Calculated properties

Compound & Symmetry & Method & Lowest ω$_{opt}$(Γ) (< 0 if imaginary) [cm^-1] \\
\hline
monoclinic Ni$_2$Ge$_3$O$_8$ & C2/m & PBEsol & 153.9 \\
tetragonal FeTa$_5$ & P4/mmm & EAM (force field) & 66.30 \\
AgCu2Al & P4mm & PBEsol & 119.0 \\
trigonal SnSi$_3$C$_2$Ge$_2$ & P3m1 & MACE-MPA-0 (machine-learned potential) & 59.32 \\
Nb5Mo4 & I4/mmm & PBEsol & 136.6 \\
monoclinic Hf$_3$PTe$_3$ & P2$_1$/m & PBEsol & 37.32 \\
tetragonal CaSrSb & I4/mmm & MACE-MPA-0 (machine-learned potential) & 59.75 \\
orthorhombic IrAsTe & Pca2$_1$ & MACE-MPA-0+D3(BJ) (machine-learned potential) & 93.22 \\
BaMg2Au & Cmcm & PBEsol & 50.24 \\
cubic GaAgScLa & F$\bar{4}$3m & PET-MAD-S 1.6 (machine-learned potential) & 49.91 \\
rhombohedral Ir$_3$Ta & R$\bar{3}$m & PBEsol & 106.8 \\
orthorhombic AgKCsSb & Ama2 & PET-OMat-S (machine-learned potential) & 37.37 \\
GaBi2 & I4/mmm & MACE-MPA-0 (machine-learned potential) & 26.23 \\
LaIrPtSi2 & P4/nmm & PBEsol & 76.04 \\
tetragonal SnAg$_3$La$_4$ & I4/mmm & PBEsol & 34.34 \\
Cs2OsCl5Br & I4mm & PBEsol & 45.94 \\